| crystal | symmetry | functional | result |
|---|---|---|---|
| FeLiGe$_{2}$O$_{6}$ | C2/c | r²SCAN+U | average self-force constant of Li 40 N/m; average self-force constant of Fe 255 N/m; average self-force constant of Ge 574 N/m; average self-force constant of O 265 N/m |
| calcium iridium oxide (Ca$_{3}$IrO$_{6}$) | P2$_{1}$/c | r2SCAN | average self-force constant of Ca 130 N/m; average self-force constant of Ir 744 N/m; average self-force constant of O 191 N/m |
| eta-Ni$_{2}$Mo$_{4}$C | - | r2SCAN | average self-force constant of Mo 219 N/m; average self-force constant of Ni 169 N/m; average self-force constant of C 258 N/m |
| strontium bismuth selenide (SrBi$_{2}$Se$_{4}$) | R$\bar{3}$m | r²SCAN+rVV10 | average self-force constant of Sr 85 N/m; average self-force constant of Bi 85 N/m; average self-force constant of Se 74 N/m |
| Ba$_{2}$TeSe$_{5}$ | Cm | r²SCAN+rVV10 | average self-force constant of Ba 46 N/m; average self-force constant of Te 105 N/m; average self-force constant of Se 81 N/m |
| indium tungsten oxide (InWO$_{4}$) | Cmmm | r²SCAN+U | average self-force constant of In 270 N/m; average self-force constant of W 507 N/m; average self-force constant of O 233 N/m |
| PdSb2F12 | P-1 | r²SCAN+rVV10 | average self-force constant of Pd 323 N/m; average self-force constant of Sb 775 N/m; average self-force constant of F 169 N/m |
| cementite-type Co$_{3}$C | - | r2SCAN | average self-force constant of Co 180 N/m; average self-force constant of C 163 N/m |
| sodium beryllium arsenide (NaBeAs) | P6$_{3}$/mmc | r2SCAN | average self-force constant of Na 32 N/m; average self-force constant of Be 132 N/m; average self-force constant of As 153 N/m |
| In2(HPO3)3 | P63/m | r2SCAN | average self-force constant of In 286 N/m; average self-force constant of H 159 N/m; average self-force constant of P 982 N/m; average self-force constant of O 351 N/m |
| barium silver zinc phosphide (Ba$_{3}$Ag$_{2}$Zn$_{2}$P$_{4}$) | P$\bar{3}$m1 | r²SCAN+rVV10 | average self-force constant of Ba 74 N/m; average self-force constant of Ag 86 N/m; average self-force constant of Zn 56 N/m; average self-force constant of P 100 N/m |
| gallium aluminum phosphide (GaAl$_{4}$P$_{5}$) | Imm2 | r2SCAN | average self-force constant of Ga 166 N/m; average self-force constant of Al 181 N/m; average self-force constant of P 200 N/m |
| YIr3B2 | P6/mmm | r2SCAN | average self-force constant of Y 110 N/m; average self-force constant of Ir 230 N/m; average self-force constant of B 147 N/m |
| β-BaB$_{2}$O$_{4}$ | - | r2SCAN | average self-force constant of Ba 100 N/m; average self-force constant of B 650 N/m; average self-force constant of O 385 N/m |
| yttrium niobium oxide (Y$_{5}$Nb$_{2}$O$_{12}$) | C2/m | r2SCAN | average self-force constant of Y 217 N/m; average self-force constant of Nb 432 N/m; average self-force constant of O 184 N/m |
| Ca$_{3}$TeSe$_{2}$ | P$\bar{3}$m1 | r²SCAN+rVV10 | average self-force constant of Ca 75 N/m; average self-force constant of Te 87 N/m; average self-force constant of Se 79 N/m |
| Ca1 F6 Mg1 Ni1 | P$\bar{3}$1c | r²SCAN+U | average self-force constant of Ca 142 N/m; average self-force constant of Mg 206 N/m; average self-force constant of Ni 252 N/m; average self-force constant of F 114 N/m |
| yavapaiite (KFeS$_{2}$O$_{8}$) | - | r²SCAN+U | average self-force constant of K 31 N/m; average self-force constant of Fe 254 N/m; average self-force constant of S 1216 N/m; average self-force constant of O 367 N/m |
| zinc tungsten oxide (ZnWO$_{4}$) | C2/c | r²SCAN+rVV10 | average self-force constant of Zn 160 N/m; average self-force constant of W 823 N/m; average self-force constant of O 275 N/m |
| C$_{8}$H$_{16}$Au$_{2}$N$_{8}$Zn | C2/m | r²SCAN+rVV10 | average self-force constant of Zn 129 N/m; average self-force constant of Au 204 N/m; average self-force constant of C 776 N/m; average self-force constant of N 701 N/m; average self-force constant of H 251 N/m |
| samarium magnesium germanide (Sm$_{2}$MgGe$_{2}$) | P4/mbm | r2SCAN | average self-force constant of Sm 112 N/m; average self-force constant of Mg 57 N/m; average self-force constant of Ge 108 N/m |
| yttrium chromium oxide (YCrO$_{4}$) | I4$_{1}$22 | r²SCAN+U | average self-force constant of Y 197 N/m; average self-force constant of Cr 732 N/m; average self-force constant of O 230 N/m |
| niobium palladium selenide (Nb$_{2}$Pd$_{3}$Se$_{8}$) | Pbam | r2SCAN | average self-force constant of Pd 192 N/m; average self-force constant of Nb 255 N/m; average self-force constant of Se 145 N/m |
| hollandite Ru$_{6}$BaO$_{12}$ | P4/n | r2SCAN | average self-force constant of Ba 54 N/m; average self-force constant of Ru 438 N/m; average self-force constant of O 226 N/m |